DFT-r2SCAN predicts that Mn₄Sb₃As (space group P6̄m2) has a density of 6.63 g/cm^3, an energy relative to competing phases of 29 meV atom⁻¹, an E_coh per atom of 3.19 eV atom⁻¹ and a density of states at the Fermi level of 0.42 per eV per atom.
DFT-r2SCAN gives Mn7GaN2 (space group P4/mmm) a density of 6.41 g/cm^3, an energy relative to competing phases of 0 meV atom⁻¹, an E_coh per atom of 3.86 eV atom⁻¹ and a density of states at the Fermi level of 0.45 per eV per atom.